Calculated properties

Calculations on PbGeSn2Se3Te (space group Amm2) with LDA (remark: doubtful: the cell and its end members may not have kept one structure) yield an energy of mixing from Pb2Sn2Se3Te and Ge2Sn2Se3Te in the Amm2 structure of -2.842 meV/atom.